monoclinic ZnSn2SiO5 (space group P21, #4); r2SCAN+rVV10; atomic volume 15.2 A^3/atom
Mn2SnSiO6 (space group I-42d); r2SCAN+U+rVV10; total magnetic moment per atom 0.00 Bohr magnetons per atom
CsCl-type CoAl; r2SCAN; total magnetic moment per atom 0.00 Bohr magnetons per atom
trigonal LiBe2AlO4 (space group P3m1, #156); AFQMC on cohesion (against r2SCAN); change in cohesive energy on going from DFT to auxiliary-field QMC -0.04 eV atom⁻¹
cubic MgSe (space group F-43m, #216); r2SCAN+rVV10; theoretical density 2.51 g cm⁻³; energy relative to competing phases 186 meV atom⁻¹; E_coh 3.55 eV atom⁻¹ [measured: MgSe (phase not stated): cohesive energy = 662 kJ/mol (heats of formation); MgSe (rock salt, Fm-3m): density = 4.2 g/cm³]
rhombohedral LiBiSe2 (space group R-3m, #166); AFQMC on cohesion (against r2SCAN+rVV10); change in cohesive energy on going from DFT to auxiliary-field QMC -0.03 eV atom⁻¹
monoclinic BiSc3Te6 (space group P21/m, #11); a learned potential, on a structure that the potential relaxed and DFT didn't; MLIP-relaxed volume (no DFT relaxation) 30.86 A^3/atom; energy of formation ΔEf from a machine-learned interatomic potential at the geometry optimized with that potential rather than DFT -1.076 eV atom⁻¹; MLIP energy above competing phases (MLIP-relaxed structure, no DFT relaxation) 31 meV atom⁻¹
orthorhombic SrLuCuTe3 (space group Cmcm, #63); r2SCAN+rVV10; shear modulus 18 GPa; modulus of elasticity 47 GPa
K2Cd4MnO4(ClO4)(OH)8 (space group P1); r2SCAN; bulk modulus K 31 GPa
monoclinic La2Y2MnFe3O12 (space group P21/c, #14); r2SCAN; atomic volume 11.7 A^3/atom
orthorhombic NiHf2GeTe5 (space group Cmcm, #63); r2SCAN+rVV10; enthalpy of formation -0.57 eV atom⁻¹
monoclinic In2AlAsP2 (space group Cc, #9); r2SCAN+rVV10; theoretical density 4.46 g cm⁻³; energy relative to competing phases 19 meV atom⁻¹; E_coh 3.66 eV atom⁻¹